When hexagonal tantalum carbide (TaC) [P6_3/mmc] is calculated with PBE, the density of electronic states g(E) within roughly 0.2 eV on either side of the Fermi level is 0.437 states/eV per atom, the Voigt–Reuss–Hill shear modulus is 85.75 GPa and the Young's modulus E in the Hill approximation is 231.6 GPa. Measurements on TaC (B1, Fm-3m) find a shear modulus of 220 GPa (300 K). Measurements on TaC (Fm-3m) find a Young's modulus of 560 GPa. We ran PBEsol on monoclinic Ca2Si2Se3Te3 [Cm] (keeping the Ca2Ge2Se3Te3 lattice) and found that its density of electronic states g(E) within roughly 0.2 eV on either side of the Fermi level is 0.237 states/eV per atom. When orthorhombic HfTi3Si2Ge2 [Pmmm] is calculated with PBE, the density of electronic states g(E) within roughly 0.2 eV on either side of the Fermi level is 0.580 states/eV per atom. When L12 Pt3Ni [Pm-3m] is calculated with PBEsol, the density of electronic states g(E) within roughly 0.2 eV on either side of the Fermi level is 1.589 states/eV per atom, the spin polarization ratio near the Fermi energy is -43.56 %, the Voigt–Reuss–Hill shear modulus is 99.64 GPa, the Young's modulus E in the Hill approximation is 266.3 GPa, the C11 is 369.4 GPa and the C12 is 222.0 GPa. We ran PBEsol on trigonal HgPbBi2 [P3m1] and found that its density of electronic states g(E) within roughly 0.2 eV on either side of the Fermi level is 0.331 states/eV per atom. When hexagonal Co3Au3Sn2 [P-6m2] is calculated with PBE, the density of electronic states g(E) within roughly 0.2 eV on either side of the Fermi level is 1.080 states/eV per atom, the spin polarization ratio near the Fermi energy is -59.23 % and the highest spin magnetic moment among all atomic sites is 1.155 μB. When rhombohedral ScYN2 [R-3m] (keeping the ScInN2 lattice) is calculated with PBEsol, the density of electronic states g(E) within roughly 0.2 eV on either side of the Fermi level is 0.037 states/eV per atom. We ran AM05 on gamma-TiCu [P4/nmm] and found that its density of electronic states g(E) within roughly 0.2 eV on either side of the Fermi level is 0.626 states/eV per atom and its mean Fermi speed is 3.780 10⁵ m/s. When rhombohedral PbZnSeTe [R3m] is calculated with LDA, the density of electronic states g(E) within roughly 0.2 eV on either side of the Fermi level is 0.119 states/eV per atom. When hexagonal Ti2Sn [P6_3/mmc] (at 7.5 GPa) is calculated with PBEsol (remark: doubtful), the density of electronic states g(E) within roughly 0.2 eV on either side of the Fermi level is 0.491 states/eV per atom. We ran RPBE on orthorhombic MnCoPd3Pt3 [Pmm2] and found that its density of electronic states g(E) within roughly 0.2 eV on either side of the Fermi level is 1.083 states/eV per atom, its spin polarization ratio near the Fermi energy is -36.88 % and its highest spin magnetic moment among all atomic sites is 3.940 μB. We ran WC on Mo2Zr2TiN5 [R-3m] (remark: doubtful: the k-mesh, or the interpolation on it, may be too coarse) and found that its density of electronic states g(E) within roughly 0.2 eV on either side of the Fermi level is 0.511 states/eV per atom. We ran LDA on tetragonal CoRhAl2 [P4/mmm] and found that its density of electronic states g(E) within roughly 0.2 eV on either side of the Fermi level is 0.441 states/eV per atom, its mean Fermi speed is 3.105 10⁵ m/s and its highest spin magnetic moment among all atomic sites is 0.039 μB. We ran vdW-DF-C09 on tetragonal Fe5Co2PdNi2 [P4/mmm] (under uniaxial strain of +1.5% in the [001] direction) and found that its density of electronic states g(E) within roughly 0.2 eV on either side of the Fermi level is 1.195 states/eV per atom, its spin polarization ratio near the Fermi energy is -74.28 % and its highest spin magnetic moment among all atomic sites is 2.916 μB. We ran LDA (VWN) on cubic Laves phase CaPd2 (at 1.5 GPa) and found that its density of electronic states g(E) within roughly 0.2 eV on either side of the Fermi level is 0.586 states/eV per atom. We ran PBE on trigonal TaVCN [P3m1] (under biaxial strain of +4.5% in the (10-10) plane, other dimensions fixed) and found that its density of electronic states g(E) within roughly 0.2 eV on either side of the Fermi level is 0.790 states/eV per atom, its mean Fermi speed is 2.471 10⁵ m/s, its energy relative to the unstrained structure is 91.03 meV atom⁻¹ and its avg. in-plane stress (+ = tension) is 28.11 GPa. We ran AM05 on L12 AuAg3 [Pm-3m] and found that its density of electronic states g(E) within roughly 0.2 eV on either side of the Fermi level is 0.262 states/eV per atom. We ran rSCAN on HfZrC2 [P4/mmm] (-4.5% uniaxial strain along [100], other dimensions held) and found that its density of electronic states g(E) within roughly 0.2 eV on either side of the Fermi level is 0.120 states/eV per atom. When hexagonal Zn3TlPAs2 [P-6m2] is calculated with PBEsol, the density of electronic states g(E) within roughly 0.2 eV on either side of the Fermi level is 0.438 states/eV per atom. We ran LDA on orthorhombic Mn2GaB [Pmn2_1] and found that its density of electronic states g(E) within roughly 0.2 eV on either side of the Fermi level is 0.813 states/eV per atom, its spin polarization ratio near the Fermi energy is -2.81 % and its highest spin magnetic moment among all atomic sites is 1.978 μB. When monoclinic Sn2C3Si3 [Cm] (under uniaxial strain of +1.5% in the [001] direction) is calculated with r2SCAN, the density of electronic states g(E) within roughly 0.2 eV on either side of the Fermi level is 0.125 states/eV per atom, the energy relative to the unstrained structure is 2.354 meV atom⁻¹ and the uniaxial stress (+ tensile, − compressive) is 3.357 GPa. We ran PBE on MnP-type chromium phosphide [Pnma] and found that its density of electronic states g(E) within roughly 0.2 eV on either side of the Fermi level is 0.873 states/eV per atom. When orthorhombic titanium monoboride (TiB) [Pnma] is calculated with PBE, the density of electronic states g(E) within roughly 0.2 eV on either side of the Fermi level is 0.493 states/eV per atom. When A15 Ti3Sb is calculated with MS2, the density of electronic states g(E) within roughly 0.2 eV on either side of the Fermi level is 1.620 states/eV per atom.